clean β-Si₃N₄(0001) surface, surface Si atom (bonded to 3 N, and to C of the adsorbate; 0.2 Å below the adsorbate-free surface's top heavy atom) beside intact adsorbed AlMe2(OiPr), 0.67 nm⁻² coverage by HSE06 ΔSCF on r2SCAN+rVV10 geometries (remark: its lab check passed, but had no case like this; the surface is metastable, as it has a lower form; at best metastable, as a reacted form is lower) -> Si 2p3/2 core-level binding energy (CLBE, from the surface's pre-adsorption vacuum level, aligned to one measured peak) 106.47 eV, Si 2p3/2 BE shift from the substrate signal -0.35 eV
(100)-oriented Si₀.₅Ge₀.₅ in the 2×1 dimer reconstruction with one chemisorbed Cl at every dimer atom, surface Si atom (bonded to 3 Ge, and to O of the adsorbate; 3.3 Å below the adsorbate-free surface's top heavy atom) beside reacted RuO4 (split into O2Ru (on Ge and Si), O (on Ge and Si) and O (on Si)), 0.82 nm⁻² coverage by HSE06 ΔSCF on r2SCAN+rVV10 geometries (remark: its lab check passed, but had no case like this; one random arrangement of the alloy; other products may be lower) -> Si 2p3/2 core-level binding energy (CLBE, from the surface's pre-adsorption vacuum level, aligned to one measured peak) 106.45 eV, Si 2p3/2 BE shift from the substrate signal 1.01 eV